compound, system, theory, remark, "log10 k at 100 °C (high-pressure limit, k in cm³ molecule⁻¹ s⁻¹)", "log10 k at 200 °C (high-pressure limit, k in cm³ molecule⁻¹ s⁻¹)", "log10 k at 300 °C (high-pressure limit, k in cm³ molecule⁻¹ s⁻¹)", "log10 k at 400 °C (high-pressure limit, k in cm³ molecule⁻¹ s⁻¹)"
homogeneous gas-phase protolytic reaction between W(NH2)3Cl3 and NH3 producing W(NH2)4Cl2 and HCl, -, transition-state theory with Eckart tunneling on PBE0-D3(BJ)//ωB97X-D3(BJ) (ωB97X-V for some structures), the same calculation in ωB97M-V missed its lab check on rates, -17.6, -16.6, -15.9, -15.5
the gas-phase reaction WCl5 + SiH3OH → W(OSiH3)Cl4 + HCl, "second reactant: a molecular model of a lone silanol, in its smallest model; surface modeled: silica", transition-state theory with Eckart tunneling on r2SCAN-D4//ωB97X-D3(BJ), not checked against measurements; strong spin-orbit coupling is left out, -13.5, -13.7, -13.8, -13.8
homogeneous gas-phase protolytic reaction between SiBr4 and CH3SH producing SiBr3SCH3 and HBr, -, transition-state theory with Eckart tunneling on PBE0-D3(BJ)//ωB97X-D3(BJ), "the same calculation in ωB97M-V missed its lab check on rates; part of the path wasn't followed, so the barrier may be higher", -27.2, -24.5, -22.7, -21.3
homogeneous gas-phase protolytic reaction between SiCl(CH3)(NH2)2 and NH3 producing SiCl(NH2)3 and CH4, -, transition-state theory with Eckart tunneling on PBE0-D3(BJ)//ωB97X-D3(BJ), the same calculation in ωB97M-V missed its lab check on rates, -34.9, -30.8, -28.0, -26.0
gas-phase abstraction Pt(MeCp)(CH3)3 + O → Pt(cyclo[C(CH2)CHCHCHCH])(CH3)3 + OH, -, transition-state theory with Eckart tunneling on PBE0-D3(BJ)//ωB97X-D3(BJ), not checked against measurements, -11.1, -11.4, -11.5, -11.6
gas-phase formation of W(CH3)F5 and Ga(CH3)2F from WF6 and Ga(CH3)3 via ligand exchange, -, transition-state theory with Eckart tunneling on r2SCAN-D4//ωB97X-D3(BJ) (ωB97X-V for some structures), not checked against measurements, -21.3, -19.9, -19.0, -18.3
the gas-phase ligand exchange VCl4 + Al(CH3)3 → V(CH3)Cl3 + Al(CH3)2Cl, -, transition-state theory with Eckart tunneling on r2SCAN-D4//ωB97X-D3(BJ), "not checked against measurements; part of the path wasn't followed, so the barrier may be higher; overstated, as the saddle lies below the reactants", -12.6, -13.0, -13.2, -13.3
the gas-phase ligand exchange AlF3 + SiH(CH3)3 → AlHF2 + SiF(CH3)3, -, transition-state theory with Eckart tunneling on PBE0-D3(BJ)//ωB97X-D3(BJ), not checked against measurements, -15.3, -15.1, -14.9, -14.8